Crystal, Case, Theory, Remark, "Fermi level, counted upwards from the conduction band minimum, at which the ion takes two electrons and parts into a neutral O vacancy and a distant ion (charge +1) [eV]"
F on O's site in amorphous InGaZnO4 of low density (5.53 g/cm³), "at an O site originally bonded to Ga at 1.83 Å, Zn at 1.98 Å, In at 2.16 Å, Zn at 2.49 Å", HISS, a learned potential made the glass; not checked against measurements; one site in one model, 0.36